Computed values

| Compound | Space group | Case | Functional | Remark | Result | experiment |
|---|---|---|---|---|---|---|
| Sr2Si5N8 | Cc | temperature: 300 | Boltzmann equation in PET-MAD, on a structure that the potential relaxed and DFT didn't | - | Tr(κL)/3 at room temperature (BTE, ML interatomic potential) 8.52 W/(m·K); average isotopically pure lattice thermal conductivity at room temperature (BTE, machine-learning potential) 8.59 W/(m·K); average fractional linewidth Γ/ω at room temperature from the phonon BTE with an ML potential 0.76 %; coherence fraction κC/κL at room temperature (MLIP, BTE) 5.58 %; fraction of the scattering of heat-carrying phonons arising from four-phonon (4ph) processes at room temperature in a Boltzmann transport calculation with a machine learning interatomic potential (MLIP) 2.8 %; mean free path above which phonons carry half of the heat at room temperature (Boltzmann transport, machine-learned potential) 68.8 nm | - |
| sodium cuprate(III) (NaCuO2) | Cmcm | temperature: 300 | Boltzmann equation in PET-MAD, on a structure that the potential relaxed and DFT didn't | - | Tr(κL)/3 at room temperature (BTE, ML interatomic potential) 9.02 W/(m·K); BTE-calculated κ_latt in the direction of easiest heat flow at room temperature (ML interatomic potential) 18.44 W/(m·K); smallest eigenvalue of κ_lat (ML potential, phonon BTE, T = 300 K) 4.05 W/(m·K); κL anisotropy (max/min) at room temperature from the phonon BTE with an ML potential 4.55; average isotopically pure lattice thermal conductivity at room temperature (BTE, machine-learning potential) 9.10 W/(m·K); average fractional linewidth Γ/ω at room temperature from the phonon BTE with an ML potential 2.36 % | - |
| PdSeS | Pca21 | temperature: 300 | Boltzmann equation in PET-MAD, on a structure that the potential relaxed and DFT didn't | - | Tr(κL)/3 at room temperature (BTE, ML interatomic potential) 6.38 W/(m·K); BTE-calculated κ_latt in the direction of easiest heat flow at room temperature (ML interatomic potential) 9.99 W/(m·K); smallest eigenvalue of κ_lat (ML potential, phonon BTE, T = 300 K) 0.41 W/(m·K); κL anisotropy (max/min) at room temperature from the phonon BTE with an ML potential 24.55; average isotopically pure lattice thermal conductivity at room temperature (BTE, machine-learning potential) 6.57 W/(m·K); average fractional linewidth Γ/ω at room temperature from the phonon BTE with an ML potential 0.93 % | - |
| beryllium aluminate (BeAl2O4) | Pnma | temperature: 300 | Boltzmann equation in PET-MAD, on a structure that the potential relaxed and DFT didn't | - | Tr(κL)/3 at room temperature (BTE, ML interatomic potential) 26.12 W/(m·K); BTE-calculated κ_latt in the direction of easiest heat flow at room temperature (ML interatomic potential) 30.97 W/(m·K); smallest eigenvalue of κ_lat (ML potential, phonon BTE, T = 300 K) 18.73 W/(m·K); κL anisotropy (max/min) at room temperature from the phonon BTE with an ML potential 1.65; average isotopically pure lattice thermal conductivity at room temperature (BTE, machine-learning potential) 26.14 W/(m·K); average fractional linewidth Γ/ω at room temperature from the phonon BTE with an ML potential 0.66 % | thermal conductivity = 0.23 W/(cm K) (alexandrite, 300 K) |
| NaCoGeO4 | Pmmn | temperature: 300 | Boltzmann equation in PET-MAD, on a structure that the potential relaxed and DFT didn't | - | Tr(κL)/3 at room temperature (BTE, ML interatomic potential) 12.57 W/(m·K); BTE-calculated κ_latt in the direction of easiest heat flow at room temperature (ML interatomic potential) 17.92 W/(m·K); smallest eigenvalue of κ_lat (ML potential, phonon BTE, T = 300 K) 3.32 W/(m·K); κL anisotropy (max/min) at room temperature from the phonon BTE with an ML potential 5.40; average isotopically pure lattice thermal conductivity at room temperature (BTE, machine-learning potential) 12.81 W/(m·K); average fractional linewidth Γ/ω at room temperature from the phonon BTE with an ML potential 1.12 % | - |
| HgAs2 | Pna21 | temperature: 300 | Boltzmann equation in PET-MAD, on a structure that the potential relaxed and DFT didn't | - | Tr(κL)/3 at room temperature (BTE, ML interatomic potential) 0.75 W/(m·K); average isotopically pure lattice thermal conductivity at room temperature (BTE, machine-learning potential) 0.75 W/(m·K); average fractional linewidth Γ/ω at room temperature from the phonon BTE with an ML potential 4.68 %; coherence fraction κC/κL at room temperature (MLIP, BTE) 9.31 %; fraction of the scattering of heat-carrying phonons arising from four-phonon (4ph) processes at room temperature in a Boltzmann transport calculation with a machine learning interatomic potential (MLIP) 24.0 %; mean free path above which phonons carry half of the heat at room temperature (Boltzmann transport, machine-learned potential) 59.5 nm | - |
| CaCuPt2O6 | Cmmm | temperature: 300 | Boltzmann equation in PET-OMat, on a structure that the potential relaxed and DFT didn't | without scattering by spins | Tr(κL)/3 at room temperature (BTE, ML interatomic potential) 28.16 W/(m·K); BTE-calculated κ_latt in the direction of easiest heat flow at room temperature (ML interatomic potential) 41.76 W/(m·K); smallest eigenvalue of κ_lat (ML potential, phonon BTE, T = 300 K) 16.39 W/(m·K); κL anisotropy (max/min) at room temperature from the phonon BTE with an ML potential 2.55; average isotopically pure lattice thermal conductivity at room temperature (BTE, machine-learning potential) 28.52 W/(m·K); BTE-calculated a-axis lattice thermal conductivity κL at room temperature using a machine learning potential (MLP) 26.34 W/(m·K) | - |
| Pt2GeP2S | Pm | temperature: 300 | Boltzmann equation in PET-MAD, on a structure that the potential relaxed and DFT didn't | - | Tr(κL)/3 at room temperature (BTE, ML interatomic potential) 34.81 W/(m·K); BTE-calculated κ_latt in the direction of easiest heat flow at room temperature (ML interatomic potential) 40.93 W/(m·K); smallest eigenvalue of κ_lat (ML potential, phonon BTE, T = 300 K) 30.16 W/(m·K); κL anisotropy (max/min) at room temperature from the phonon BTE with an ML potential 1.36; average isotopically pure lattice thermal conductivity at room temperature (BTE, machine-learning potential) 35.92 W/(m·K); average fractional linewidth Γ/ω at room temperature from the phonon BTE with an ML potential 0.33 % | - |
| Si3P4 | C2/m | temperature: 300 | Boltzmann equation in PET-MAD, on a structure that the potential relaxed and DFT didn't | - | Tr(κL)/3 at room temperature (BTE, ML interatomic potential) 30.93 W/(m·K); BTE-calculated κ_latt in the direction of easiest heat flow at room temperature (ML interatomic potential) 59.10 W/(m·K); smallest eigenvalue of κ_lat (ML potential, phonon BTE, T = 300 K) 6.05 W/(m·K); κL anisotropy (max/min) at room temperature from the phonon BTE with an ML potential 9.77; average isotopically pure lattice thermal conductivity at room temperature (BTE, machine-learning potential) 31.25 W/(m·K); average fractional linewidth Γ/ω at room temperature from the phonon BTE with an ML potential 0.60 % | - |
| HgGa2SnAs4 | I-42m | temperature: 300, grain: 50 | Boltzmann equation in PET-MAD, on a structure that the potential relaxed and DFT didn't | - | Tr(κL)/3 at room temperature (BTE, ML interatomic potential) 5.94 W/(m·K); BTE-calculated κ_latt in the direction of easiest heat flow at room temperature (ML interatomic potential) 6.32 W/(m·K); smallest eigenvalue of κ_lat (ML potential, phonon BTE, T = 300 K) 5.19 W/(m·K); κL anisotropy (max/min) at room temperature from the phonon BTE with an ML potential 1.22; average isotopically pure lattice thermal conductivity at room temperature (BTE, machine-learning potential) 6.00 W/(m·K); average fractional linewidth Γ/ω at room temperature from the phonon BTE with an ML potential 1.21 % | - |
| Ca2Pt3O8 | R-3m | temperature: 300 | Boltzmann equation in PET-MAD, on a structure that the potential relaxed and DFT didn't | - | Tr(κL)/3 at room temperature (BTE, ML interatomic potential) 21.78 W/(m·K); BTE-calculated κ_latt in the direction of easiest heat flow at room temperature (ML interatomic potential) 25.94 W/(m·K); smallest eigenvalue of κ_lat (ML potential, phonon BTE, T = 300 K) 13.48 W/(m·K); κL anisotropy (max/min) at room temperature from the phonon BTE with an ML potential 1.92; average isotopically pure lattice thermal conductivity at room temperature (BTE, machine-learning potential) 22.00 W/(m·K); average fractional linewidth Γ/ω at room temperature from the phonon BTE with an ML potential 0.80 % | - |
| CsCu3In6SiTe13 | R3 | temperature: 300 | Boltzmann equation in PET-MAD, on a structure that the potential relaxed and DFT didn't | - | Tr(κL)/3 at room temperature (BTE, ML interatomic potential) 0.99 W/(m·K); BTE-calculated κ_latt in the direction of easiest heat flow at room temperature (ML interatomic potential) 1.00 W/(m·K); smallest eigenvalue of κ_lat (ML potential, phonon BTE, T = 300 K) 0.96 W/(m·K); κL anisotropy (max/min) at room temperature from the phonon BTE with an ML potential 1.04; average isotopically pure lattice thermal conductivity at room temperature (BTE, machine-learning potential) 0.99 W/(m·K); average fractional linewidth Γ/ω at room temperature from the phonon BTE with an ML potential 1.60 % | - |
| yttrium borate (YBO3) | Cmcm | temperature: 300 | Boltzmann equation in PET-MAD, on a structure that the potential relaxed and DFT didn't | - | Tr(κL)/3 at room temperature (BTE, ML interatomic potential) 7.10 W/(m·K); BTE-calculated κ_latt in the direction of easiest heat flow at room temperature (ML interatomic potential) 8.41 W/(m·K); smallest eigenvalue of κ_lat (ML potential, phonon BTE, T = 300 K) 6.08 W/(m·K); κL anisotropy (max/min) at room temperature from the phonon BTE with an ML potential 1.38; average isotopically pure lattice thermal conductivity at room temperature (BTE, machine-learning potential) 7.13 W/(m·K); average fractional linewidth Γ/ω at room temperature from the phonon BTE with an ML potential 1.60 % | - |
| SrThAsP | I41md | temperature: 300, grain: 50 | Boltzmann equation in PET-MAD, on a structure that the potential relaxed and DFT didn't | - | Tr(κL)/3 at room temperature (BTE, ML interatomic potential) 6.21 W/(m·K); BTE-calculated κ_latt in the direction of easiest heat flow at room temperature (ML interatomic potential) 7.25 W/(m·K); smallest eigenvalue of κ_lat (ML potential, phonon BTE, T = 300 K) 4.12 W/(m·K); κL anisotropy (max/min) at room temperature from the phonon BTE with an ML potential 1.76; average isotopically pure lattice thermal conductivity at room temperature (BTE, machine-learning potential) 6.24 W/(m·K); average fractional linewidth Γ/ω at room temperature from the phonon BTE with an ML potential 1.43 % | - |
| LiSrN | P42/mmc | temperature: 300 | Boltzmann equation in PET-MAD, on a structure that the potential relaxed and DFT didn't | - | Tr(κL)/3 at room temperature (BTE, ML interatomic potential) 11.33 W/(m·K); BTE-calculated κ_latt in the direction of easiest heat flow at room temperature (ML interatomic potential) 13.08 W/(m·K); smallest eigenvalue of κ_lat (ML potential, phonon BTE, T = 300 K) 7.82 W/(m·K); κL anisotropy (max/min) at room temperature from the phonon BTE with an ML potential 1.67; average isotopically pure lattice thermal conductivity at room temperature (BTE, machine-learning potential) 11.53 W/(m·K); average fractional linewidth Γ/ω at room temperature from the phonon BTE with an ML potential 1.90 % | - |
| YScTe2Se2 | C2/c | temperature: 300 | Boltzmann equation in PET-MAD, on a structure that the potential relaxed and DFT didn't | - | Tr(κL)/3 at room temperature (BTE, ML interatomic potential) 0.79 W/(m·K); BTE-calculated κ_latt in the direction of easiest heat flow at room temperature (ML interatomic potential) 1.04 W/(m·K); smallest eigenvalue of κ_lat (ML potential, phonon BTE, T = 300 K) 0.59 W/(m·K); κL anisotropy (max/min) at room temperature from the phonon BTE with an ML potential 1.76; average isotopically pure lattice thermal conductivity at room temperature (BTE, machine-learning potential) 0.80 W/(m·K); average fractional linewidth Γ/ω at room temperature from the phonon BTE with an ML potential 4.51 % | - |
| calcium metavanadate (CaV2O6) | P4/nbm | temperature: 300 | Boltzmann equation in PET-MAD, on a structure that the potential relaxed and DFT didn't | - | Tr(κL)/3 at room temperature (BTE, ML interatomic potential) 1.81 W/(m·K); BTE-calculated κ_latt in the direction of easiest heat flow at room temperature (ML interatomic potential) 2.17 W/(m·K); smallest eigenvalue of κ_lat (ML potential, phonon BTE, T = 300 K) 1.63 W/(m·K); κL anisotropy (max/min) at room temperature from the phonon BTE with an ML potential 1.33; average isotopically pure lattice thermal conductivity at room temperature (BTE, machine-learning potential) 1.81 W/(m·K); average fractional linewidth Γ/ω at room temperature from the phonon BTE with an ML potential 3.44 % | - |
| FePtSb6 | C2/m | temperature: 300, grain: 50 | Boltzmann equation in PET-MAD, on a structure that the potential relaxed and DFT didn't | - | Tr(κL)/3 at room temperature (BTE, ML interatomic potential) 8.13 W/(m·K); BTE-calculated κ_latt in the direction of easiest heat flow at room temperature (ML interatomic potential) 8.78 W/(m·K); smallest eigenvalue of κ_lat (ML potential, phonon BTE, T = 300 K) 7.64 W/(m·K); κL anisotropy (max/min) at room temperature from the phonon BTE with an ML potential 1.15; average isotopically pure lattice thermal conductivity at room temperature (BTE, machine-learning potential) 8.18 W/(m·K); average fractional linewidth Γ/ω at room temperature from the phonon BTE with an ML potential 0.54 % | - |
| CaAs2O6 | P-31m | temperature: 300 | Boltzmann equation in PET-MAD, on a structure that the potential relaxed and DFT didn't | - | Tr(κL)/3 at room temperature (BTE, ML interatomic potential) 17.64 W/(m·K); BTE-calculated κ_latt in the direction of easiest heat flow at room temperature (ML interatomic potential) 22.49 W/(m·K); smallest eigenvalue of κ_lat (ML potential, phonon BTE, T = 300 K) 7.94 W/(m·K); κL anisotropy (max/min) at room temperature from the phonon BTE with an ML potential 2.83; average isotopically pure lattice thermal conductivity at room temperature (BTE, machine-learning potential) 17.80 W/(m·K); average fractional linewidth Γ/ω at room temperature from the phonon BTE with an ML potential 0.90 % | - |
| KNa3Li2AlAs3 | P-1 | temperature: 300 | Boltzmann equation in PET-MAD, on a structure that the potential relaxed and DFT didn't | - | Tr(κL)/3 at room temperature (BTE, ML interatomic potential) 0.69 W/(m·K); BTE-calculated κ_latt in the direction of easiest heat flow at room temperature (ML interatomic potential) 0.86 W/(m·K); smallest eigenvalue of κ_lat (ML potential, phonon BTE, T = 300 K) 0.54 W/(m·K); κL anisotropy (max/min) at room temperature from the phonon BTE with an ML potential 1.60; average isotopically pure lattice thermal conductivity at room temperature (BTE, machine-learning potential) 0.69 W/(m·K); average fractional linewidth Γ/ω at room temperature from the phonon BTE with an ML potential 6.18 % | - |
| zinc arsenide (Zn3As2) | Cmcm | temperature: 300 | Boltzmann equation in PET-MAD, on a structure that the potential relaxed and DFT didn't | - | Tr(κL)/3 at room temperature (BTE, ML interatomic potential) 1.37 W/(m·K); BTE-calculated κ_latt in the direction of easiest heat flow at room temperature (ML interatomic potential) 1.92 W/(m·K); smallest eigenvalue of κ_lat (ML potential, phonon BTE, T = 300 K) 0.97 W/(m·K); κL anisotropy (max/min) at room temperature from the phonon BTE with an ML potential 1.97; average isotopically pure lattice thermal conductivity at room temperature (BTE, machine-learning potential) 1.38 W/(m·K); average fractional linewidth Γ/ω at room temperature from the phonon BTE with an ML potential 7.88 % | Zn3As2 (phase not stated): thermal conductivity = 2.2 W/(m K) (300 K) |
| MgHgSe2 | I-42d | temperature: 300 | Boltzmann equation in PET-MAD, on a structure that the potential relaxed and DFT didn't | - | Tr(κL)/3 at room temperature (BTE, ML interatomic potential) 0.74 W/(m·K); BTE-calculated κ_latt in the direction of easiest heat flow at room temperature (ML interatomic potential) 0.74 W/(m·K); smallest eigenvalue of κ_lat (ML potential, phonon BTE, T = 300 K) 0.74 W/(m·K); κL anisotropy (max/min) at room temperature from the phonon BTE with an ML potential 1.00; average isotopically pure lattice thermal conductivity at room temperature (BTE, machine-learning potential) 0.75 W/(m·K); average fractional linewidth Γ/ω at room temperature from the phonon BTE with an ML potential 5.57 % | - |
| NbRhGe | F-43m | temperature: 300, grain: 20 | Boltzmann equation in PET-MAD, on a structure that the potential relaxed and DFT didn't | - | Tr(κL)/3 at room temperature (BTE, ML interatomic potential) 31.92 W/(m·K); BTE-calculated κ_latt in the direction of easiest heat flow at room temperature (ML interatomic potential) 31.92 W/(m·K); smallest eigenvalue of κ_lat (ML potential, phonon BTE, T = 300 K) 31.92 W/(m·K); κL anisotropy (max/min) at room temperature from the phonon BTE with an ML potential 1.00; average isotopically pure lattice thermal conductivity at room temperature (BTE, machine-learning potential) 33.83 W/(m·K); average fractional linewidth Γ/ω at room temperature from the phonon BTE with an ML potential 0.29 % | - |
| MgV2O6 | C2/m | temperature: 300 | Boltzmann equation in PET-MAD, on a structure that the potential relaxed and DFT didn't | - | Tr(κL)/3 at room temperature (BTE, ML interatomic potential) 4.67 W/(m·K); BTE-calculated κ_latt in the direction of easiest heat flow at room temperature (ML interatomic potential) 6.29 W/(m·K); smallest eigenvalue of κ_lat (ML potential, phonon BTE, T = 300 K) 3.34 W/(m·K); κL anisotropy (max/min) at room temperature from the phonon BTE with an ML potential 1.88; average isotopically pure lattice thermal conductivity at room temperature (BTE, machine-learning potential) 4.69 W/(m·K); average fractional linewidth Γ/ω at room temperature from the phonon BTE with an ML potential 3.66 % | - |
| Be2ZnAs2 | P-4m2 | temperature: 300 | Boltzmann equation in PET-MAD, on a structure that the potential relaxed and DFT didn't | - | Tr(κL)/3 at room temperature (BTE, ML interatomic potential) 6.50 W/(m·K); BTE-calculated κ_latt in the direction of easiest heat flow at room temperature (ML interatomic potential) 7.37 W/(m·K); smallest eigenvalue of κ_lat (ML potential, phonon BTE, T = 300 K) 4.76 W/(m·K); κL anisotropy (max/min) at room temperature from the phonon BTE with an ML potential 1.55; average isotopically pure lattice thermal conductivity at room temperature (BTE, machine-learning potential) 6.56 W/(m·K); average fractional linewidth Γ/ω at room temperature from the phonon BTE with an ML potential 2.76 % | - |
| sillimanite (Al2SiO5) | Pnma | temperature: 300 | Boltzmann equation in PET-MAD, on a structure that the potential relaxed and DFT didn't | - | Tr(κL)/3 at room temperature (BTE, ML interatomic potential) 17.69 W/(m·K); BTE-calculated κ_latt in the direction of easiest heat flow at room temperature (ML interatomic potential) 24.78 W/(m·K); smallest eigenvalue of κ_lat (ML potential, phonon BTE, T = 300 K) 13.99 W/(m·K); κL anisotropy (max/min) at room temperature from the phonon BTE with an ML potential 1.77; average isotopically pure lattice thermal conductivity at room temperature (BTE, machine-learning potential) 17.73 W/(m·K); average fractional linewidth Γ/ω at room temperature from the phonon BTE with an ML potential 0.86 % | thermal conductivity = 9.1 W/(m K) (sillimanite, 293 K) |
| CrSnAsO6 | P312 | temperature: 300 | Boltzmann equation in PET-OMat, on a structure that the potential relaxed and DFT didn't | - | Tr(κL)/3 at room temperature (BTE, ML interatomic potential) 22.44 W/(m·K); BTE-calculated κ_latt in the direction of easiest heat flow at room temperature (ML interatomic potential) 22.65 W/(m·K); smallest eigenvalue of κ_lat (ML potential, phonon BTE, T = 300 K) 22.02 W/(m·K); κL anisotropy (max/min) at room temperature from the phonon BTE with an ML potential 1.03; average isotopically pure lattice thermal conductivity at room temperature (BTE, machine-learning potential) 22.88 W/(m·K); average fractional linewidth Γ/ω at room temperature from the phonon BTE with an ML potential 0.80 % | - |
| TeSe2 | R-3m | temperature: 300 | Boltzmann equation in PET-MAD, on a structure that the potential relaxed and DFT didn't | - | Tr(κL)/3 at room temperature (BTE, ML interatomic potential) 2.34 W/(m·K); BTE-calculated κ_latt in the direction of easiest heat flow at room temperature (ML interatomic potential) 3.29 W/(m·K); smallest eigenvalue of κ_lat (ML potential, phonon BTE, T = 300 K) 0.43 W/(m·K); κL anisotropy (max/min) at room temperature from the phonon BTE with an ML potential 7.67; average isotopically pure lattice thermal conductivity at room temperature (BTE, machine-learning potential) 2.35 W/(m·K); average fractional linewidth Γ/ω at room temperature from the phonon BTE with an ML potential 7.84 % | - |
| CaMgO2 | R-3m | temperature: 300, grain: 20 | Boltzmann equation in PET-MAD, on a structure that the potential relaxed and DFT didn't | - | Tr(κL)/3 at room temperature (BTE, ML interatomic potential) 14.70 W/(m·K); BTE-calculated κ_latt in the direction of easiest heat flow at room temperature (ML interatomic potential) 16.96 W/(m·K); smallest eigenvalue of κ_lat (ML potential, phonon BTE, T = 300 K) 13.56 W/(m·K); κL anisotropy (max/min) at room temperature from the phonon BTE with an ML potential 1.25; average isotopically pure lattice thermal conductivity at room temperature (BTE, machine-learning potential) 15.23 W/(m·K); average fractional linewidth Γ/ω at room temperature from the phonon BTE with an ML potential 1.81 % | - |
| BaCdSiSe4 | Fdd2 | temperature: 300 | Boltzmann equation in PET-MAD, on a structure that the potential relaxed and DFT didn't | - | Tr(κL)/3 at room temperature (BTE, ML interatomic potential) 0.91 W/(m·K); BTE-calculated κ_latt in the direction of easiest heat flow at room temperature (ML interatomic potential) 1.05 W/(m·K); smallest eigenvalue of κ_lat (ML potential, phonon BTE, T = 300 K) 0.76 W/(m·K); κL anisotropy (max/min) at room temperature from the phonon BTE with an ML potential 1.37; average isotopically pure lattice thermal conductivity at room temperature (BTE, machine-learning potential) 0.92 W/(m·K); average fractional linewidth Γ/ω at room temperature from the phonon BTE with an ML potential 2.33 % | - |
| ScTi4Ni4CuGe5 | I-4 | temperature: 300 | Boltzmann equation in PET-MAD, on a structure that the potential relaxed and DFT didn't | - | Tr(κL)/3 at room temperature (BTE, ML interatomic potential) 14.26 W/(m·K); BTE-calculated κ_latt in the direction of easiest heat flow at room temperature (ML interatomic potential) 14.92 W/(m·K); smallest eigenvalue of κ_lat (ML potential, phonon BTE, T = 300 K) 13.94 W/(m·K); κL anisotropy (max/min) at room temperature from the phonon BTE with an ML potential 1.07; average isotopically pure lattice thermal conductivity at room temperature (BTE, machine-learning potential) 15.10 W/(m·K); average fractional linewidth Γ/ω at room temperature from the phonon BTE with an ML potential 0.47 % | - |
| Sn3As4 | P-43m | temperature: 300 | Boltzmann equation in PET-MAD, on a structure that the potential relaxed and DFT didn't | - | Tr(κL)/3 at room temperature (BTE, ML interatomic potential) 11.10 W/(m·K); BTE-calculated κ_latt in the direction of easiest heat flow at room temperature (ML interatomic potential) 11.10 W/(m·K); smallest eigenvalue of κ_lat (ML potential, phonon BTE, T = 300 K) 11.10 W/(m·K); κL anisotropy (max/min) at room temperature from the phonon BTE with an ML potential 1.00; average isotopically pure lattice thermal conductivity at room temperature (BTE, machine-learning potential) 11.57 W/(m·K); average fractional linewidth Γ/ω at room temperature from the phonon BTE with an ML potential 0.50 % | - |